AlBNP in P3m1 (+2.4% biaxial strain in the (0001) plane, other dimensions held) was studied in GGA-PBEsol, where its strain energy Es equals 17.37 meV/atom and its average in-plane stress (tensile positive) equals 9.765 GPa.